compound  symmetry  system  method  remark  ¹⁷O Fermi contact term [MHz]  b(¹⁷O) in A∥ = a + 2b [MHz]  eQV_zz/h at the ¹⁷O nucleus [MHz]  spin-up minus spin-down electron count in the atom's Voronoi cell [electrons]
monoclinic HfO2  P21/c  S on O's site, charge +1, spin 1/2, on the O site with 3 Hf at a mean 2.08 Å, about C1 symmetry, nucleus: O with 3 Hf at 2.06 to 2.23 Å and 1 S at 2.35 Å, 2.35 Å from the atom with the most spin  DD-PBE0 on HSE06 geometries  this charge is never the stable one  -50.3  -45.0  -3.09  0.268
alpha-quartz silicon(IV) oxide  -  N_O-Ge_Si, charge +1, spin 1, about C1 symmetry, nucleus: O with 1 Si at 1.63 Å and 1 Ge at 1.71 Å, 2.7 Å from the atom with the most spin  DD-PBE0 on HSE06 geometries  -  -8.02  -2.39  -6.88  0.025
α-aluminum(III) oxide  R-3c  As_Al defect, charge -1, spin 1/2, about C3 symmetry, nucleus: O with 4 Al at 1.87 to 1.99 Å, 2.9 Å from the atom with the most spin, mean of 3 alike  PBEsol on HSE06 geometries  -  -22.6  -3.65  2.12  0.037